According to rSCAN, LiAg3Cl2Br2 (P4mm, tetragonal) (uniaxial strain ∥ [100]: +2%) has a calculated smallest direct gap of 2.848 eV. According to HSE06@PBE, hexagonal La2O3 (P-3m1, trigonal) (+1.5% (0001) biaxial strain) has a calculated smallest direct gap of 5.831 eV. In the lab, La2O3 (C-form, Ia-3) shows an optical gap of 5.6 eV (film, onset of strong absorption, UV absorption edge). At the DFT-LDA level, a 2D sheet of InSbSeTe2 shows a calculated smallest direct gap of 0.615 eV. According to revTPSS, a 2D sheet of Sb4Se3Te3 has a calculated smallest direct gap of 0.890 eV. At the DFT (PBEsol) level, a 2D sheet of MoSe2 (biaxial strain ε∥ = +0.5%) shows a calculated smallest direct gap of 1.518 eV. According to r2SCAN meta-GGA, Ge3N4 (I-43d) (+0.75% biaxial strain in the (111) plane) has a calculated smallest direct gap of 2.283 eV. At the HSE06@PBE level, Pb2BiNbO6 (Amm2, orthorhombic) shows a calculated smallest direct gap of 2.822 eV. According to GW (G₀W₀@PBE), KLiHI (P4mm, tetragonal) has a calculated smallest direct gap of 5.802 eV.